First-principles data

| Compound | Symmetry | System | Functional | Remark | Highest phonon wavenumber at q = 0 (without LO–TO splitting) [cm^-1] |
|---|---|---|---|---|---|
| tetragonal Au3PSe4 | I-42m | - | vdW-DF | without LO-TO splitting | 285 |
| orthorhombic Mo2Mn3Al | Cmmm | - | PET-OMat-S (machine-learned potential) | without LO-TO splitting | 382 |
| hexagonal LaNi2Ga | P63/mmc | - | PBEsol | without LO-TO splitting | 248 |
| TaMoCo5Cu | P4/mmm | - | MACE-MPA-0 (machine-learned potential) | without LO-TO splitting | 240 |
| orthorhombic Hf2Co2Zn | Immm | - | SevenNet-l3i5 (machine-learned potential) | without LO-TO splitting | 262 |
| triclinic C10H8Br2Cl2N2Pd | P-1 | at 2 GPa | rVV10 | without LO-TO splitting | 3181 |
| cubic Ba2HfFeO6 | Fm-3m | - | CHGNet 0.3.0 (machine-learned potential) | without LO-TO splitting | 624 |
| tetragonal FePd6Cu | P4/mmm | - | LDA | without LO-TO splitting | 245 |
| trigonal Pd3V2S8 | P-3m1 | - | rVV10 | without LO-TO splitting | 550 |
| EuPtAl2 | R-3m | - | PBEsol | without LO-TO splitting | 348 |
| tetragonal Ti2Cu2GeSiSb2 | P-4m2 | - | PET-OMat-S (machine-learned potential) | without LO-TO splitting | 282 |
| tetragonal Co4NiAl5 | P4/mmm | - | PBEsol | without LO-TO splitting | 412 |